First-principles data

formula, symmetry, system, functional, result
tetragonal CoCrTi2, P4/mmm, -, MACE-MPA-0 (machine-learned potential), C44 49.64 GPa; VRH Poisson's ratio 0.347; longitudinal sound speed in the polycrystalline material 6.183 km/s; polycrystalline transverse sound velocity 2.994 km/s; Debye temperature from elastic wave velocities 422.0 K
rhombohedral CdInSbSe, R3m, -, PET-OMat-S (machine-learned potential), C44 14.42 GPa; VRH Poisson's ratio 0.304; longitudinal sound speed in the polycrystalline material 3.353 km/s; polycrystalline transverse sound velocity 1.779 km/s; Debye temperature from elastic wave velocities 183.7 K
tetragonal AsIn3P2, I-4m2, -, MACE-MPA-0 (machine-learned potential), C44 35.62 GPa; VRH Poisson's ratio 0.320; Vickers hardness HV from an empirical formula 3.948 GPa; longitudinal sound speed in the polycrystalline material 4.524 km/s; polycrystalline transverse sound velocity 2.328 km/s; Debye temperature from elastic wave velocities 256.8 K
rhombohedral Hf3Se2Te4Ti3, R32, superlattice with a 1 + 1 repeat, PET-MAD-S 1.6 (machine-learned potential), C44 97.58 GPa; VRH Poisson's ratio 0.240; longitudinal sound speed in the polycrystalline material 4.631 km/s; polycrystalline transverse sound velocity 2.707 km/s; Debye temperature from elastic wave velocities 324.0 K
Mg2NiAl, P63/mmc, -, EAM (force field), C44 25.85 GPa; highest zone-center phonon frequency of the computed cell 309.2 1/cm; VRH Poisson's ratio 0.389; longitudinal sound speed in the polycrystalline material 5.504 km/s; polycrystalline transverse sound velocity 2.343 km/s; Debye temperature from elastic wave velocities 295.3 K
rhombohedral Hf2Mg, R-3m, -, PET-MAD-S 1.6 (machine-learned potential), C44 28.72 GPa; highest zone-center phonon frequency of the computed cell 224.9 1/cm; VRH Poisson's ratio 0.291; longitudinal sound speed in the polycrystalline material 3.488 km/s; polycrystalline transverse sound velocity 1.895 km/s; Debye temperature from elastic wave velocities 222.7 K
trigonal AsBiPb2Rb2, P3m1, -, PET-MAD-S 1.6 (machine-learned potential), C44 14.63 GPa; highest zone-center phonon frequency of the computed cell 154.9 1/cm; VRH Poisson's ratio 0.255; longitudinal sound speed in the polycrystalline material 2.445 km/s; polycrystalline transverse sound velocity 1.401 km/s; Debye temperature from elastic wave velocities 136.8 K
tetragonal PdPtSi, P4/nmm, -, MACE-MPA-0 (machine-learned potential), C44 9.59 GPa; highest zone-center phonon frequency of the computed cell 457.4 1/cm; VRH Poisson's ratio 0.427